First-principles data

With DFT-HSE06, we obtain for hexagonal TiMoCN in P-6 (cell parameters taken from ZrMoCN) an average DOS within approximately ±0.4 eV of the Fermi level of 0.355 states/eV per atom.
With DFT-r2SCAN, we obtain for hexagonal Ti5Nb in P6/mmm an average DOS within approximately ±0.4 eV of the Fermi level of 1.149 states/eV per atom and a max. Γ phonon freq. (computed cell) of 297.7 1/cm.
With DFT-r2SCAN, we obtain for AlB2-type titanium diboride an average DOS within approximately ±0.4 eV of the Fermi level of 0.138 states/eV per atom, a free-carrier plasma energy averaged over all directions of 3.786 eV, a ħω_p,ab of 3.881 eV, a c-axis Drude plasma frequency of 3.588 eV, a ρ0λ averaged over transport directions of 21.97 10⁻¹⁶ Ω m² and a basal-plane resistivity scaling figure of merit (ρ0λ) of 20.30 10⁻¹⁶ Ω m².
With DFT-PBEsol, we obtain for monoclinic Ti6AlIn2N3 in C2/m an average DOS within approximately ±0.4 eV of the Fermi level of 0.530 states/eV per atom, an arithmetic mean of the Voigt and Reuss shear moduli of 91.91 GPa, an isotropic Young's modulus in the Voigt–Reuss–Hill (VRH) scheme of 229.8 GPa, a max. Γ phonon freq. (computed cell) of 615.2 1/cm, an alloy formation enthalpy from the R-3m parent compounds Ti2InN and Ti2AlN of 3.505 meV atom⁻¹ and a Poisson's ratio from the Hill-averaged bulk and shear moduli of 0.250.
With DFT (LDA), we obtain for monoclinic BaAu2AgZn2 in C2/m an average DOS within approximately ±0.4 eV of the Fermi level of 0.367 states/eV per atom.
Calculations on orthorhombic TiMoSi4C6 in Pmm2 with HSE12s yield an average DOS within approximately ±0.4 eV of the Fermi level of 0.156 states/eV per atom.
With SOGGA, we obtain for CoPt3Si8 in Pm-3m an average DOS within approximately ±0.4 eV of the Fermi level of 0.184 states/eV per atom, a max. Γ phonon freq. (computed cell) of 436.6 1/cm and an alloy formation enthalpy from the Fm-3m parent compounds CoSi2 and PtSi2 of -12.30 meV atom⁻¹.
With r2SCAN+SOC, we obtain for hexagonal Hf5TiS6 in P-62m an average DOS within approximately ±0.4 eV of the Fermi level of 0.133 states/eV per atom.